Calculated properties

Crystal	Symmetry	Method	Remark	Enthalpy of formation [eV per atom]
Cd₃Mg₃S₂Te₄	No. 6	PET-OMat-S+D3(BJ) (machine-learned potential)	-	-0.70
yttrium ruthenium oxide (YRuO₃)	No. 62	SevenNet-0 (machine-learned potential)	-	-2.18
AgTi7	Fm-3m	LAK	doubtful: it includes the strain energy of another functional's geometry	0.20
gold indium carbide (Au₂In₂C₃)	No. 160	r2SCAN	-	1.29
barium yttrium aluminum oxide (BaYAlO₄)	No. 74	r2SCAN	-	-3.20
Zr-Mg compound Zr₄Mg	No. 12	PBEsol	-	0.05
ZrRuFeSn	F-43m	SevenNet-0 (machine-learned potential)	-	-0.36
Sn5SSe5Te4	P3m1	rev-vdW-DF2	-	-0.23